We ran r²SCAN on a Zn atom (bonded to 4 O; 2.13 Å from the defect) at an O vacancy holding one H (charge +1; as H on metal; the missing O was bonded to 1 In, 2 Ga and 1 Zn; nearest metals Ga at 2.0 Å, Zn at 2.1 Å, In at 2.3 Å, Ga at 2.4 Å and Ga at 3.4 Å) in amorphous phase of In-Ga-Zn-O with 2:3:1 cation stoichiometry (remark: not checked against measurements; a learned potential made the glass; includes a lasting rearrangement of the glass; without the cell's charged background, about 0.2 eV higher per unit of positive charge; with the core hole its sign may differ) and found that its initial-state Zn 1s core-level binding energy shift relative to the Zn average in the defect-free film is -0.30 eV and its Zn 1s binding energy shift in the initial-state approximation, relative to the same atom without the defect is -0.32 eV.

We ran rev-vdW-DF2 on an adatom of F on free-standing monolayer WSe2 (2H) under 2% biaxial tension and found that its charge state with the lowest formation energy at midgap EF is -1 e.

We ran HSE06 on r2SCAN geometries on an In atom (bonded to 6 O; 3.02 Å from the defect) at an O vacancy holding two H (charge 0; as two H on metals; the missing O was bonded to 3 In; nearest metals In at 1.8 Å, In at 2.2 Å, In at 2.3 Å, In at 3.1 Å and In at 3.3 Å) in amorphous In-Zn oxide (In:Zn = 5:1) (remark: such values missed their lab check, which had only other elements; a learned potential made the glass; includes a lasting rearrangement of the glass) and found that its C_Q (e²qQ/h) of ¹¹⁵In is -236 MHz.

When C on Si's site next to Mg on Si's site in 4H-SiC (P63mc) (4H polytype, charge 0, spin 1, on the hexagonal site of Si and the quasi-cubic site of Si, about C1 symmetry, nucleus: Mg with 4 C at 2.09 to 2.21 Å, part of the defect, 3.12 Å from the atom with the most spin) is calculated with r2SCAN on HSE06 geometries (remark: the ground state is unsure), the magnesium-25 quadrupole coupling constant eQV_zz/h is -8.88 MHz and the net unpaired spin inside the atomic Voronoi polyhedron is 0.051 electrons.